Calculated properties

formula; space group; functional; result
orthorhombic NiSn4; #70; r2SCAN meta-GGA; "unscreened Drude plasma frequency ħω_p 4.46 eV; smallest principal value of unscreened ħω_p 4.24 eV; position of the lowest plasmon resonance 14.10 eV; negative of the ratio of the real to the imaginary part of the permittivity at 633 nm 0.22; total solar absorptance of an opaque surface 33 %; visible transmittance T_vis at a film thickness of 10 nm 13 %"
Pt8Al2Si; C2/m; r2SCAN meta-GGA; "unscreened Drude plasma frequency ħω_p 3.73 eV; smallest principal value of unscreened ħω_p 2.90 eV; position of the lowest plasmon resonance 21.93 eV; negative of the ratio of the real to the imaginary part of the permittivity at 633 nm 0.14; total solar absorptance of an opaque surface 38 %; visible transmittance T_vis at a film thickness of 10 nm 22 %"
Sc2Ru6BC; Fm-3m; r2SCAN meta-GGA; "unscreened Drude plasma frequency ħω_p 3.98 eV; position of the lowest plasmon resonance 10.33 eV; total solar absorptance of an opaque surface 48 %; visible transmittance T_vis at a film thickness of 10 nm 29 %; average interband contribution to Im(ε) in the 800–2500 nm range 24"
cubic ScRuIn3; #221; r2SCAN meta-GGA; "unscreened Drude plasma frequency ħω_p 2.98 eV; position of the lowest plasmon resonance 13.82 eV; total solar absorptance of an opaque surface 47 %; visible transmittance T_vis at a film thickness of 10 nm 25 %; average interband contribution to Im(ε) in the 800–2500 nm range 26"
hexagonal Sr6RhGa2; #189; r2SCAN meta-GGA; "unscreened Drude plasma frequency ħω_p 1.89 eV; smallest principal value of unscreened ħω_p 1.33 eV; position of the lowest plasmon resonance 5.63 eV; negative of the ratio of the real to the imaginary part of the permittivity at 633 nm 0.70; total solar absorptance of an opaque surface 43 %; visible transmittance T_vis at a film thickness of 10 nm 40 %"
cubic Laves phase TiBe2; -; r2SCAN meta-GGA; "unscreened Drude plasma frequency ħω_p 3.67 eV; position of the lowest plasmon resonance 18.06 eV; total solar absorptance of an opaque surface 42 %; visible transmittance T_vis at a film thickness of 10 nm 23 %; average interband contribution to Im(ε) in the 800–2500 nm range 38"
orthorhombic Ca3AgIn; #63; r2SCAN meta-GGA; "unscreened Drude plasma frequency ħω_p 4.03 eV; smallest principal value of unscreened ħω_p 3.32 eV; position of the lowest plasmon resonance 10.11 eV; negative of the ratio of the real to the imaginary part of the permittivity at 633 nm 1.6; total solar absorptance of an opaque surface 33 %; visible transmittance T_vis at a film thickness of 10 nm 61 %"
cubic MgZr6Zn; #200; r2SCAN meta-GGA; "unscreened Drude plasma frequency ħω_p 3.32 eV; position of the lowest plasmon resonance 15.64 eV; negative of the ratio of the real to the imaginary part of the permittivity at 633 nm 0.53; total solar absorptance of an opaque surface 32 %; visible transmittance T_vis at a film thickness of 10 nm 20 %; average interband contribution to Im(ε) in the 800–2500 nm range 59"
cubic perovskite SrNiO3; -; r²SCAN+U; "unscreened Drude plasma frequency ħω_p 3.63 eV; position of the lowest plasmon resonance 3.99 eV; photon-energy span of the clear window above the plasmon 0.00 eV; negative of the ratio of the real to the imaginary part of the permittivity at 633 nm 0.54; total solar absorptance of an opaque surface 48 %; visible transmittance T_vis at a film thickness of 10 nm 64 %"
Hf2CAs; P63/mmc; r2SCAN meta-GGA; "unscreened Drude plasma frequency ħω_p 4.51 eV; smallest principal value of unscreened ħω_p 2.58 eV; position of the lowest plasmon resonance 20.17 eV; total solar absorptance of an opaque surface 52 %; visible transmittance T_vis at a film thickness of 10 nm 33 %; spectral width of the hyperbolic regime 0.52 eV"
Sc2Cu4Zn5; Fmmm; r2SCAN meta-GGA; "unscreened Drude plasma frequency ħω_p 3.37 eV; smallest principal value of unscreened ħω_p 3.11 eV; position of the lowest plasmon resonance 12.37 eV; negative of the ratio of the real to the imaginary part of the permittivity at 633 nm 0.55; total solar absorptance of an opaque surface 36 %; visible transmittance T_vis at a film thickness of 10 nm 28 %"
tetragonal Rh3ZnAl2; #123; r2SCAN meta-GGA; "unscreened Drude plasma frequency ħω_p 5.03 eV; smallest principal value of unscreened ħω_p 4.59 eV; position of the lowest plasmon resonance 19.71 eV; total solar absorptance of an opaque surface 44 %; visible transmittance T_vis at a film thickness of 10 nm 27 %; spectral width of the hyperbolic regime 0.00 eV"
orthorhombic YAsO; #44; r2SCAN meta-GGA; "unscreened Drude plasma frequency ħω_p 3.62 eV; smallest principal value of unscreened ħω_p 1.05 eV; position of the lowest plasmon resonance 1.07 eV; photon-energy span of the clear window above the plasmon 0.00 eV; total solar absorptance of an opaque surface 57 %; visible transmittance T_vis at a film thickness of 10 nm 32 %"
orthorhombic Y2Mg3Ni2; #65; r2SCAN meta-GGA; "unscreened Drude plasma frequency ħω_p 4.38 eV; smallest principal value of unscreened ħω_p 3.81 eV; position of the lowest plasmon resonance 11.68 eV; negative of the ratio of the real to the imaginary part of the permittivity at 633 nm 0.60; total solar absorptance of an opaque surface 32 %; visible transmittance T_vis at a film thickness of 10 nm 26 %"
orthorhombic La2Pt3P; #69; r2SCAN meta-GGA; "unscreened Drude plasma frequency ħω_p 2.17 eV; smallest principal value of unscreened ħω_p 2.04 eV; position of the lowest plasmon resonance 13.02 eV; negative of the ratio of the real to the imaginary part of the permittivity at 633 nm 0.07; total solar absorptance of an opaque surface 47 %; visible transmittance T_vis at a film thickness of 10 nm 32 %"
MgFe3Rh4; R-3m; r2SCAN meta-GGA; "unscreened Drude plasma frequency ħω_p 4.34 eV; total solar absorptance of an opaque surface 41 %; visible transmittance T_vis at a film thickness of 10 nm 13 %; spectral width of the hyperbolic regime 0.00 eV; average interband contribution to Im(ε) in the 800–2500 nm range 23"